Computed values

Calculations on the gas-phase reaction Ru(dmbd)(CO)2 + Si(NH2)(OSiH3)3 → RuH(NHSi(OSiH3)3)(dmbd)(CO)2 (second reactant: a molecular model of an amino group on oxide; surface modeled: silicon oxynitride; dmbd: 2,3-dimethylbutadiene) with r2SCAN-D4//ωB97X-D3(BJ) (remark: not checked against measurements) yield a 298 K reaction enthalpy of 20.2 kJ/mol. With ωB97M(2)//PBE0-D3(BJ), we obtain for the gas-phase reaction OsCp2 + H2O → OsCp(OH) + CpH (remark: not checked against measurements) a ΔH_298K for the reaction of 286.0 kJ/mol.